Q: What does r²SCAN+rVV10 give for monoclinic In4 Mn1 S8 Zn1 [Cm] (for T = 600 K)?
A: The cubic-to-harmonic force ratio in percent at classical thermal displacements is 28, the percent 4-phonon contribution to τ⁻¹ of heat-carrying phonons is 17 and the percentage contribution of tunneling to thermal conductivity is 9.